DFT results

Si(100)-(2×1), with one H on each dimer atom, reaction Si-H* + MoO2Cl2 → Si-MoO2Cl* + HCl (ligand exchange on a hydrogen-ended surface), 1.18 nm² cell by transition-state theory on RPBE//r2SCAN+rVV10 (remark: not checked against measurements) => base-10 logarithm of the per-site rate (s⁻¹, per free site) of barrier crossing from the gas at 1 Torr and 100 °C -24.2, base-10 logarithm of the per-site rate (s⁻¹, per free site) of barrier crossing from the gas at 1 Torr and 200 °C -18.9, base-10 logarithm of the per-site rate (s⁻¹, per free site) of barrier crossing from the gas at 1 Torr and 300 °C -15.3, base-10 logarithm of the per-site rate (s⁻¹, per free site) of barrier crossing from the gas at 1 Torr and 400 °C -12.8
α-quartz SiO2(0001) with 9.7 geminal silanols per nm², etch step (*O)SiF3 + MeOH(g) → *OH + SiF3(OCH3)(g) (MeOH breaking the last Si-O back bond; once the site has reacted with 1 HF), 1.44 nm² cell by transition-state theory on HSE06-D3(BJ)//r2SCAN+rVV10 with a CCSD(T) cluster correction (remark: r2SCAN+rVV10 missed its lab check on barriers) => log10 reaction rate (s⁻¹ per free site, from gas, 1 Torr, 25 °C) -12.1, log10 reaction rate (s⁻¹ per free site, from gas, 1 Torr, 250 °C) -6.7, log10 reaction rate (s⁻¹ per free site, from gas, 1 Torr, 600 °C) -3.6, decadic logarithm of the barrier-crossing rate constant in s⁻¹ from the adsorbed state at 25 °C -7.4, decadic logarithm of the barrier-crossing rate constant in s⁻¹ from the adsorbed state at 250 °C 1.7, decadic logarithm of the barrier-crossing rate constant in s⁻¹ from the adsorbed state at 600 °C 6.5
H/Si$_{0.5}$Ge$_{0.5}$(100)-(2×1) at a coverage of one H on each dimer atom, etch step (*Ge)2(*SiH)GeH + NF2(g) → (*Ge)2(*SiH)Ge• + NHF2(g) (NF2• taking H), cell area 1.22 nm² by transition-state theory on HSE06-D3(BJ)//r2SCAN+rVV10 (remark: this method missed its lab check on barriers; one random arrangement of the alloy; semilocal DFT tends to lower or remove radicals' barriers) => log10 reaction rate (s⁻¹ per free site, from gas, 1 Torr, 25 °C) -2.1, log10 reaction rate (s⁻¹ per free site, from gas, 1 Torr, 250 °C) -0.1, log10 reaction rate (s⁻¹ per free site, from gas, 1 Torr, 600 °C) 1.2, decadic logarithm of the barrier-crossing rate constant in s⁻¹ from the adsorbed state at 25 °C 6.7